An O atom (bonded to 1 In, 1 Ga and 2 Zn; 3.31 Å from the defect) at an O vacancy with one H 3.5 Å away (charge -1; as H on metal; the missing O was bonded to 2 In and 1 Zn; the metals nearest to the vacant site are In at 1.6 Å, Zn at 1.7 Å, Zn at 1.8 Å, In at 3.6 Å and Zn at 4.0 Å) in amorphous In-Ga-Zn-O (In:Ga:Zn = 2:1:2) was studied in HSE06 on r²SCAN geometries (remark: such values missed their lab check; a learned potential made the glass; metals trap two of the electrons, and in HSE06 such forms are almost never as stable as charge +1), where its oxygen-17 quadrupolar coupling C_Q equals 2.54 MHz.
Within DFT-r2SCAN, Ca on Ga's site next to a vacancy of N in wurtzite GaN (P63mc) (charge 0, atom: Ca with 3 N at 2.22 to 2.25 Å, part of the defect) (remark: the vacancy's electrons may be shared out unevenly) is found to have a Ca Bader charge q (ground state) of 1.41 e.
Within PBEsol on rescaled r²SCAN geometries, a single O atom inserted into amorphous W$_{64}$B$_{20}$N$_{16}$ (ensemble average over cells, no zero-point contribution) (remark: not checked against measurements; a most stable site has a host atom moved to another place, and a lower one may have been missed; a learned potential made the glass) is found to have a ΔE$_{sol}$ per atom from triplet O$_{2}$(g) at the lowest-energy site of -2.69 eV.
polar orthorhombic (Pca21) HfO2 with C on 1.56% of the anion sites and compensating vacancies on 1.56% of the O sites (stress-free, Hf32CO62 cell, uniform polarization reversal with oxygen crossing the cation planes, through Pbcm) was studied in HSE06 on r²SCAN+rVV10 geometries (remark: not checked against measurements), where its ferroelectric switching barrier equals 218.9 meV per formula unit.
Within harmonic transition-state theory on RPBE//rev-vdW-DF2, the reaction SiH4* → SiH3* + H* on Si-terminated Mo3Si(110) precovered with 3.7 N(CH3)2 per nm² (1.35 nm² cell) (remark: the layer rearranges into a higher form than its reference, and a lower one may exist; the search may have missed a lower arrangement of the layer) is found to have a log10(k$_{f}$/s⁻¹) at 200 °C of 6.5, a log10(k$_{f}$/s⁻¹) at 300 °C of 7.7, a log10(k$_{f}$/s⁻¹) at 400 °C of 8.6, a log10 of the reverse rate constant in s⁻¹ at 300 °C, per site at unit coverages of 13.1 and a log10 γ (reaction probability per gas-phase collision with the surface, no blocking by the layer, 300 °C) of -6.2.
A bismuth–carbon defect pair (Bi$_\text{Si}$–C$_\text{i}$) in Si (total magnetic moment 0 μB for q = +1 and 1 μB for q = 0, metastable configuration at q = 0) was studied in HISS (remark: this method missed its lab check), where its (+1/0) donor level above the valence band equals 0.88 eV and its (+1/0) donor level below the conduction band equals 0.55 eV.
gaseous SnMe3I (name: iodotrimethyltin) was studied in binary-encounter-Bethe (BEB) theory on G0W0 levels//ωB97X-D3(BJ) (remark: this method missed its lab check), where its total electron ionization (EI) cross-section maximum equals 19.6 Å².
Within harmonic transition-state theory on RPBE//rev-vdW-DF2, the reaction Rh(MeCp)(chd)* → Rh(cyclo[CH2CHCHCHCHCH])(MeCp)* + H* on Rh(100) (chd: 1,3-cyclohexadiene) (remark: a bond is so stretched that an adsorbate may be little more than its pieces; a lower path, on which other bonds change too, may exist) is found to have a log10 of the reverse rate constant in s⁻¹ at 300 °C, per site at unit coverages of -10.4.
the reaction OH* → H* + O* on Ru/Si-terminated CsCl-type RuSi(110) precovered with 12.3 Si per nm² (0.97 nm² cell) was studied in optB88-vdW//rev-vdW-DF2 (remark: not checked against measurements), where its reaction energy for separately adsorbed reactants and products equals -1.28 eV.
Within DFT-PBEsol, tetragonal (P42/nmc) ZrO2 with Ga on 6.25% of the cation sites and compensating vacancies on 1.56% of the O sites (clamped to the polar phase's (001) plane at 0% biaxial strain, in its own lowest orientation, one quasi-random Zr30Ga2O63 cell) (remark: the same calculation in r2SCAN+rVV10 missed its lab check) is found to have an energy relative to the polar orthorhombic Pca2_1 film of 1.5 meV per formula unit.
Within DFT-PBEsol, randomly placed Ag atoms on W sites in W (Im-3m) (3.0 per 100 lattice sites) is found to have an rms displacement u$_{rms}$ of atoms from their lattice sites of 0.03 Å and a maximum principal strain of any cell against the equal-volume ideal crystal, uncertainty up to 2 percentage points of 0.1 %.
A C atom (bonded to 2 H, N and C; one of 4 alike) of intact adsorbed SiH2(NEt2)2 on a-Al$_{2}$O$_{3}$ functionalized with OH at 7.2 groups/nm² (coverage = 0.45/nm2) was studied in PBEsol ΔSCF on r²SCAN+rVV10 geometries (remark: not checked against measurements; one small patch, and a learned potential made the glass; the surface is metastable, as it has a lower form), where its ΔBE C 1s vs. C bonded to 2 H, N and C in SiH2(NEt2)2(g) equals -0.18 eV.
An O atom (bonded to 4 In at 2.10 to 2.30 Å) (the lower in coupling of 2 such) in amorphous In2O3 (defect-free, quenched sample 5) was studied in LAK on r²SCAN geometries (remark: such values missed their lab check; a learned potential made the glass; the sign means little, as η is near 1), where its oxygen-17 quadrupolar coupling C_Q equals -1.90 MHz.
A Ga atom (bonded to 4 O and 1 H; to 5 O without the defect; 1.82 Å from the defect) at an O vacancy holding two H (charge +2; as one H on metal and a hydroxyl; the missing O was bonded to 3 Ga and 1 Zn; nearest metals Ga at 1.8 Å, Ga at 2.0 Å, Ga at 2.4 Å, Zn at 2.7 Å and Ga at 3.5 Å) in amorphous In-Ga-Zn-O (In:Ga:Zn = 1:4:1) was studied in DFT-r2SCAN (remark: such values missed their lab check; a learned potential made the glass), where its C_Q (e²qQ/h) of ⁷¹Ga equals 8.2 MHz and its asymmetry parameter η of the electric field gradient tensor equals 0.34.
Within rev-vdW-DF2, the band of the Hf-N stretch of NH2 bonded to Hf and N (one mode per cell) at the reacting site after the step O-HfCl3* + N2H4 → O-HfCl2(NHNH2)* + HCl (earlier: HfCl4 binds at O-H and loses Cl as HCl) on α-cristobalite SiO2(101) with 4.9 single silanols per nm² (1.6 nm² cell) (remark: the product may have lower forms) is found to have a mean internuclear distance r of the bonds taking part in the stretch of 2.289 Å.
A surface As atom (bonded to 2 Ga and As; 1.0 Å above the adsorbate-free surface's top heavy atom) beside reacted N2O (split into N2 (with no bond to the surface) and O (on Ga)) on clean GaAs(110) surface (coverage = 0.74/nm2) was studied in PBEsol ΔSCF on r²SCAN+rVV10 geometries (remark: its lab check passed, but had no case like this; its calibration, in a metal, may not carry over; other products may be lower), where its As 3d5/2 BE (vs. E$_{vac}$ of the adsorbate-free surface, one-point calibration to experiment) equals 45.70 eV.